Q: What does PBEsol give for cubic WO₃ (remark: doubtful: it includes the strain energy of another functional's geometry)?
A: The total energy with respect to the P4/nmm structure is 22.31 meV atom⁻¹.

Q: What does PET-MAD-S 1.6 (machine-learned potential) give for WS₃ (P4/ncc) (remark: doubtful: it includes the strain energy of another functional's geometry)?
A: The total energy with respect to the P4/nmm structure is -149.2 meV atom⁻¹.

Task: estimate the rSCAN result for trigonal YOF (initial structure: C2/m) (remark: doubtful: it includes the strain energy of another functional's geometry).
Answer: total energy with respect to the P4/nmm structure -18.21 meV atom⁻¹

Task: estimate the SevenNet-0 (machine-learned potential) result for CuO (Cmce) (remark: doubtful: it includes the strain energy of another functional's geometry).
Answer: total energy with respect to the P4/nmm structure -49.62 meV atom⁻¹

Task: estimate the r²SCAN+SOC result for SnO (Pmn2₁) (remark: doubtful: it includes the strain energy of another functional's geometry).
Answer: total energy with respect to the P4/nmm structure 81.57 meV atom⁻¹